DFT results

transition-state theory on r2SCAN+rVV10 predicts that the reaction O-H* + Hf(NEtMe)4 → O-Hf(NEtMe)3* + HNEtMe (Hf(NEtMe)4 = tetrakis(ethylmethylamido)hafnium) at a full inhibitor layer of bis(dimethylamino)dimethylsilane (bound by SiMe2(NMe2)2 + H* → SiC4H12N* + C2H7N; 1.7 per nm²) on amorphous HfO2 with 6.7 OH per nm² (1.19 nm² cell, gas at 10 Pa) (remark: not checked against measurements; a surface atom is drawn up, over an unknown barrier; an unconfirmed saddle; one patch of a glass that a learned potential made; with estimated vibrations) has an Arrhenius activation energy of the reaction from the adsorbed state at 250 °C of 1.74 eV, a log₁₀ of the Arrhenius prefactor for the surface reaction starting from the adsorbed state, in s⁻¹, at 250 °C of 11.0, a log10 of the first-order rate constant for reaction of the adsorbed species, in s⁻¹, at 250 °C of -5.8, a log10(k_rev/s⁻¹) at 250 °C of 3.1 and a log10 of the reaction probability per surface collision at 250 °C of -17.4.

transition-state theory on HSE06-D3(BJ)//r2SCAN+rVV10 gives the reaction O-H* + MoO2Cl2 → O-MoO2Cl* + HCl at a full inhibitor layer of 3-hexyne (bound by hexyne + H* → C6H11*; 2.7 per nm²) on amorphous TiO2 with 4.1×10¹⁴ OH/cm² (1.46 nm² cell, gas at 10 Pa) (remark: not checked against measurements; an unconfirmed saddle; one patch of a glass that a learned potential made; with estimated vibrations) an Arrhenius activation energy of the reaction from the adsorbed state at 400 °C of 0.08 eV, a log10 of the first-order rate constant for reaction of the adsorbed species, in s⁻¹, at 400 °C of 12.6 and a log10 of the reaction probability per surface collision at 400 °C of -0.4.

transition-state theory on ωB97M-V//r2SCAN+rVV10 gives the reaction RuCpEt(CO)2 → RuC9H10O2* (in which the surface's Si-N bond parts; RuCpEt(CO)2 = dicarbonyl(cyclopentadienyl)(ethyl)ruthenium) at a full inhibitor layer of acetic acid (bound by AcOH + NH2* → C2H3O2* + NH3; 4.3 per nm²), less one molecule per cell, on a-Si3N4 slab terminated by NH2 (4.3 nm⁻²) and NH (4.3 nm⁻²) (1.16 nm² cell, gas at 10 Pa) (remark: not checked against measurements; its edge-sharing tetrahedra may be unusually reactive; one patch of a glass that a learned potential made; the slab has a lower form; with estimated vibrations) an Arrhenius activation energy of the reaction from the adsorbed state at 250 °C of 1.48 eV, a log10 of the first-order rate constant for reaction of the adsorbed species, in s⁻¹, at 250 °C of -3.2, a log10(k_rev/s⁻¹) at 250 °C of -1.1 and a log10 of the site-normalized forward reaction rate in s⁻¹ at 250 °C, treating the reaction as irreversible of -9.0.

transition-state theory on rev-vdW-DF2//r2SCAN+rVV10 predicts that the reaction O-H* + WF6 → O-WF5* + HF on amorphous SiO2 with 4.1×10¹⁴ OH/cm² (1.45 nm² cell, gas at 10 Pa) (remark: this method missed its lab check on sticking probabilities; one patch of a glass that a learned potential made; the slab has a lower form) has an Arrhenius activation energy of the reaction from the adsorbed state at 250 °C of 0.54 eV, a log10 of the first-order rate constant for reaction of the adsorbed species, in s⁻¹, at 250 °C of 5.3, a log10(k_rev/s⁻¹) at 250 °C of 12.2 and a log10 of the reaction probability per surface collision at 250 °C of -7.2.

transition-state theory on r2SCAN+rVV10 predicts that the reaction O-H* + MoOF4 → O-MoOF3* + HF at a full inhibitor layer of (dimethylamino)trimethylsilane (bound by SiMe3(NMe2) + H* → SiC3H9* + C2H7N; 2.7 per nm²), less one molecule per cell, on amorphous Al2O3 with 7.2 OH per nm² (1.11 nm² cell, gas at 10 Pa) (remark: not checked against measurements; one patch of a glass that a learned potential made; the slab has a lower form; with estimated vibrations) has an Arrhenius activation energy of the reaction from the adsorbed state at 400 °C of 0.73 eV, a log₁₀ of the Arrhenius prefactor for the surface reaction starting from the adsorbed state, in s⁻¹, at 400 °C of 13.2, a log10 of the first-order rate constant for reaction of the adsorbed species, in s⁻¹, at 400 °C of 7.8, a log10(k_rev/s⁻¹) at 400 °C of 3.3, an Arrhenius activation energy for desorption of the gaseous product at 400 °C of 0.97 eV and a log10 of the prefactor of desorption of the gaseous product in s⁻¹ at 400 °C of 14.2.

transition-state theory on rev-vdW-DF2//r2SCAN+rVV10 gives the reaction Mo(NtBu)2(NMe2)2 → Mo(NtBu)2(NMe2)* + NMe2* (Mo(NtBu)2(NMe2)2 = bis(tert-butylimido)bis(dimethylamido)molybdenum) at a full inhibitor layer of 3-hexyne (bound by hexyne → C6H9* + ½ H2; 2.8 per nm²) on bare TiN(100) surface (1.78 nm² cell, gas at 10 Pa) (remark: not checked against measurements; an unconfirmed saddle; its electronic state is in doubt; the inhibitors move aside, over an unknown barrier; with estimated vibrations) an Arrhenius activation energy of the reaction from the adsorbed state at 250 °C of 2.38 eV, a log10 of the first-order rate constant for reaction of the adsorbed species, in s⁻¹, at 250 °C of -14.3 and a log10 of the site-normalized forward reaction rate in s⁻¹ at 250 °C, treating the reaction as irreversible of -25.1.

transition-state theory on r2SCAN+rVV10 gives the reaction Hf(MeCp)2Me(OMe) → C14H19HfO* + H* (by C-H scission; Hf(MeCp)2Me(OMe) = methoxo(methyl)bis(methylcyclopentadienyl)hafnium) at a full inhibitor layer of butanal (bound by butanal → C4H7O* + ½ H2; 4.0 per nm²), less one molecule per cell, on bare W(110) slab (1.48 nm² cell, gas at 10 Pa) (remark: not checked against measurements; with estimated vibrations) an Arrhenius activation energy of the reaction from the adsorbed state at 250 °C of 0.93 eV, a log₁₀ of the Arrhenius prefactor for the surface reaction starting from the adsorbed state, in s⁻¹, at 250 °C of 10.7, a log10 of the first-order rate constant for reaction of the adsorbed species, in s⁻¹, at 250 °C of 1.8, a log10(k_rev/s⁻¹) at 250 °C of 6.2 and a log10 of the reaction probability per surface collision at 250 °C of -7.3.

transition-state theory on rev-vdW-DF2//r2SCAN+rVV10 gives the reaction Ru(chd)(CO)3 → Ru(chd)(CO)2* + CO* (Ru(chd)(CO)3 = tricarbonyl(1,3-cyclohexadiene)ruthenium) at a full inhibitor layer of trimethoxy(propyl)silane (bound by Si(nPr)(OMe)3 → SiC6H15O3* + ½ H2; 1.9 per nm²) on bare Ru(0001) slab (1.57 nm² cell, gas at 10 Pa) (remark: not checked against measurements; from a constrained structure, not a true saddle; the inhibitors move aside, over an unknown barrier; the rate leaves out the wait in a deeper state, so may be far too fast; the top may be a constrained point on the way into the layer; with estimated vibrations) an Arrhenius activation energy of the reaction from the adsorbed state at 250 °C of 1.56 eV, a log10 of the first-order rate constant for reaction of the adsorbed species, in s⁻¹, at 250 °C of -2.9, a log10(k_rev/s⁻¹) at 250 °C of -13.9 and a log10 of the reaction probability per surface collision at 250 °C of -16.5.

transition-state theory on r2SCAN+rVV10 predicts that the reaction NMe3 → C3H8N* + H* (by C-H scission; NMe3 = trimethylamine) on bare Cu(111) (0.88 nm² cell, gas at 10 Pa) (remark: this method missed its lab check on sticking probabilities) has an Arrhenius activation energy of the reaction from the adsorbed state at 250 °C of 1.05 eV, a log₁₀ of the Arrhenius prefactor for the surface reaction starting from the adsorbed state, in s⁻¹, at 250 °C of 13.6, a log10 of the first-order rate constant for reaction of the adsorbed species, in s⁻¹, at 250 °C of 3.5, a log10(k_rev/s⁻¹) at 250 °C of 8.6 and a log10 of the reaction probability per surface collision at 250 °C of -4.1.

transition-state theory on HSE06-D3(BJ)//r2SCAN+rVV10 predicts that the reaction Mo(CO)6 → Mo(CO)5* + CO on OH/H-terminated Si(100)-(2×1) (one of each per dimer, all OH on the same side of the dimer row) (1.18 nm² cell, gas at 10 Pa) (remark: r2SCAN+rVV10 missed its lab check on sticking probabilities) has an Arrhenius activation energy of the reaction from the adsorbed state at 250 °C of 1.34 eV, a log10 of the first-order rate constant for reaction of the adsorbed species, in s⁻¹, at 250 °C of -0.1, a log10(k_rev/s⁻¹) at 250 °C of 7.8 and a log10 of the reaction probability per surface collision at 250 °C of -12.6.

transition-state theory on rev-vdW-DF2//r2SCAN+rVV10 predicts that the reaction InMe3 → InMe2* + Me* (InMe3 = trimethylindium) at a full inhibitor layer of butanethiol (bound by BuSH → C4H9S* + ½ H2; 5.9 per nm²) on bare Mo(110) slab (1.54 nm² cell, gas at 10 Pa) (remark: not checked against measurements; a higher saddle may lie on the way; from a constrained structure, not a true saddle; the inhibitors move aside, over an unknown barrier; with estimated vibrations) has an Arrhenius activation energy of the reaction from the adsorbed state at 250 °C of 2.11 eV, a log10 of the first-order rate constant for reaction of the adsorbed species, in s⁻¹, at 250 °C of -9.6, a log10(k_rev/s⁻¹) at 250 °C of 9.2 and a log10 of the site-normalized forward reaction rate in s⁻¹ at 250 °C, treating the reaction as irreversible of -19.1.

transition-state theory on rev-vdW-DF2//r2SCAN+rVV10 gives the reaction O-H* + Si(nPr)(OMe)3 → O-Si(nPr)(OMe)2* + MeOH (Si(nPr)(OMe)3 = trimethoxy(propyl)silane) on Cu2O(100) model of the Cu native oxide, with 5.6 bridging OH sites per nm² (1.43 nm² cell, gas at 10 Pa) (remark: this method missed its lab check on sticking probabilities) an Arrhenius activation energy of the reaction from the adsorbed state at 250 °C of 1.05 eV, a log10 of the first-order rate constant for reaction of the adsorbed species, in s⁻¹, at 250 °C of 0.5, a log10(k_rev/s⁻¹) at 250 °C of -0.7 and a log10 of the reaction probability per surface collision at 250 °C of -11.0.